Computed values

Compound, Space group, Method, Bulk modulus [GPa]
Ag10SiGe, Imm2, PET-OMat-S (machine-learned potential), 89
Mo8 W1, "I4/mmm, no. 139", PBEsol, 285
Pd1 Si3 Ti4, "P4/mmm, no. 123", PBEsol, 161
Ga2 Hf3 N2 Nb1, "P3m1, no. 156", SevenNet-0 (machine-learned potential), 156
CaTl2Br4, C2/m, PBEsol, 13
Cu4 P2 Sr1, "R3̄m, no. 166", HSE06, 89
Ba1 Bi2 Ca1 Zn1, "Cmc2₁, no. 36", PET-OMat-S (machine-learned potential), 31
La2 O6 Sn1 Sr1, "R3, no. 146", PBEsol, 105
magnesium boronitride, "P6₃/m, no. 176", PET-OMat-S (machine-learned potential), 129
As1 Ca1 Na3 Sb2 Sr2, "Amm2, no. 38", PBEsol, 34
Pt4 Ru1, "I4/m, no. 87", HSE06, 294
Ag1 Al4 Co4 Cu1, "Pm, no. 6", PBEsol, 146